Simulation summary

Calculations on orthorhombic YNiCu (space group Pmma, #51) (+2% biaxial strain in the (100) plane) with SevenNet-0 (machine-learned potential) (remark: doubtful: it relaxed to a cell whose proportions differ from the given one's by over 8%) yield an E_strain of 1.773 meV per atom and an average in-plane normal stress (+ tensile, − compressive) of 0.769 GPa.
Calculations on rhombohedral calcium stannate (CaSnO3) (space group R-3, #148) (-4.5% biaxial strain in the (0001) plane) with CHGNet 0.3.0 (machine-learned potential) yield an E_strain of 35.81 meV per atom and an average in-plane normal stress (+ tensile, − compressive) of -9.533 GPa.